When an In atom (bonded to 4 O; 3.67 Å from the defect) at an O vacancy (charge +2; the missing O was bonded to 1 In and 2 Ga; nearest metals Ga at 1.9 Å, Ga at 2.0 Å, In at 2.4 Å, Ga at 3.3 Å and Ga at 3.5 Å) in low-density amorphous InGaZnO4 (4.75 g/cm³) is calculated with HSE06 on r²SCAN geometries (remark: such values missed their lab check, which had only other elements; a learned potential made the glass; the sign means little, as η is near 1), the C_Q (e²qQ/h) of ¹¹⁵In is 377 MHz.